{"compound": "ordered In0.5Al0.5S", "space_group": "Cm, #8", "method": "RPA@r²SCAN", "heat of formation [eV atom⁻¹]": -1.06}
{"compound": "HfAlGe", "space_group": "Cmcm", "method": "DFT-HSE06", "remark": "doubtful: it includes the strain energy of another functional's geometry", "heat of formation [eV atom⁻¹]": -0.49}
{"compound": "Al5NiRh4", "space_group": "P4/mmm, #123", "method": "DFT-PBEsol", "heat of formation [eV atom⁻¹]": -1.00}
{"compound": "CdGeO3", "space_group": "R-3c, #167", "method": "DFT-HSE06", "remark": "doubtful: it includes the strain energy of another functional's geometry", "heat of formation [eV atom⁻¹]": -1.43}
{"compound": "Bi2Au2Ba", "space_group": "P21/m, #11", "method": "PET-OMat-S (machine-learned potential)", "heat of formation [eV atom⁻¹]": -0.52}
{"compound": "Zn2CuPdLa4", "space_group": "P-6m2, #187", "method": "optB88-vdW", "remark": "doubtful: it includes the strain energy of another functional's geometry", "heat of formation [eV atom⁻¹]": -0.34}
{"compound": "P8S9", "space_group": "R-3m, #166", "method": "rev-vdW-DF2", "heat of formation [eV atom⁻¹]": -0.05}
{"compound": "LiZnInSe3", "space_group": "Cm", "method": "WC", "remark": "doubtful: it includes the strain energy of another functional's geometry", "heat of formation [eV atom⁻¹]": -0.77}